First-principles data

compound; space group; method; bulk modulus B_0 [GPa]
Co4Ni4PtAl; Cmmm; DFT (r2SCAN); 214
Sr2Al2Ge3 (strontium aluminum germanide); C2/m; DFT (r2SCAN); 51
Bi2Nb3S6 (bismuth niobium sulfide); P6_3/mcm; DFT (r2SCAN); 73
RePtAg; R-3m; DFT (r2SCAN); 212
La3AsS3; P2_13; DFT (r2SCAN); 73
GdAl23Si6O48; Pm; DFT (r2SCAN); 202
AgCu2TaSe4; P-42m; DFT (r2SCAN); 43
Na4CuCl5; C2/m; DFT (r2SCAN); 21
Mn11Ge8 (manganese germanide); Pnma; DFT (r2SCAN); 81
Ge2Si5H2; Cm; r2SCAN+D4; 24
NaGdTiO4 (sodium gadolinium titanium oxide); Pbcm; DFT (r2SCAN); 118
TlBi11O6F24; P1; r2SCAN+rVV10; 68
WP; I41md; DFT (r2SCAN); 256
intermetallic TiV5W3Ag; Pmma; DFT (r2SCAN); 190
MoB4 (molybdenum boride); R-3m; DFT (LDA); 303
LaTaON2; Pna21; DFT (r2SCAN); 196